## a-In2O3, In atom (bonded to 5 O; 2.78 Å from the defect) at interstitial H (charge +1; as a hydroxyl; nearest metals In at 2.5 Å, In at 2.6 Å, In at 2.7 Å, In at 2.8 Å and In at 3.0 Å)
DFT (r2SCAN) results
remark: not checked against measurements; a learned potential made the glass; without the cell's charged background, about 0.2 eV higher per unit of positive charge; with the core hole its sign may differ
initial-state In 1s binding-energy shift (relative to its element's mean in the defect-free film): -0.07 eV
initial-state In 1s binding-energy shift (relative to the same atom without the defect): -0.10 eV

## a-InGaZnO4, In atom (neighbours O at 2.09, 2.12, 2.20 and 2.27 Å; H at 1.82 Å; nearest metal Zn at 3.02 Å; 1.82 Å from the defect) at interstitial H (charge -1; as H on metal; nearest metals In at 1.8 Å, In at 2.0 Å, Ga at 2.7 Å, Zn at 2.7 Å and Zn at 3.0 Å)
DFT (r2SCAN) results
remark: not checked against measurements; a learned potential made the glass; usually not the lowest form at this charge; includes a lasting rearrangement of the glass; without the cell's charged background, about 0.2 eV higher per unit of positive charge; with the core hole its sign may differ
initial-state In 1s binding-energy shift (relative to its element's mean in the defect-free film): 0.40 eV
initial-state In 1s binding-energy shift (relative to the same atom without the defect): 0.43 eV